Computed values

- CaLa2Se3 [P-3m1]: HSE computed bandgap 0.00 eV